Calculated properties

When O-deficient, Dy-doped monoclinic Hf₀.₅Zr₀.₅O₂ (P21/c), 18.8% of cation sites holding Dy and 4.69% of O sites empty for charge neutrality (stress-free, one quasi-random Hf13Zr13Dy6O61 cell) is calculated with LDA (remark: not checked against measurements), the shortest edge length of the pseudo-cubic unit cell is 5.142 angstrom, the middle pseudocubic lattice parameter is 5.175 angstrom and the largest of the three pseudocubic cell lengths is 5.273 angstrom.